Computed values

| Crystal | Case | Theory | Remark | Areal density of O(film)–Si(electrode) contacts [per nm²] | Minimum distance between O in the film and Si in the electrode [Å] | ⟨d⟩ of O(film)–Si(electrode) contacts [Å] | Areal density of Hf(film)–Si(electrode) contacts [per nm²] | Minimum distance between Hf in the film and Si in the electrode [Å] | ⟨d⟩ of Hf(film)–Si(electrode) contacts [Å] |
|---|---|---|---|---|---|---|---|---|---|
| metal-ferroelectric-metal stack of (001)-oriented Pca2_1 Hf$_{0.5}$Zr$_{0.5}$O$_2$ and Si-terminated CoSi$_2$(001) at zero bias | 8 cation planes thick, ordered alloy, fluorite-type CoSi2 strained to fit the film, abrupt single-domain model, polarization counted from cubic fluorite, with 1/2 H added for each outermost cation at its top interface, polarized away from the top interface, at the interface that the polarization points toward | r2SCAN+rVV10 | not checked against measurements; the electrode is strained by up to 5.1% | 7.6 | 1.73 | 1.73 | 15.1 | 2.82 | 2.95 |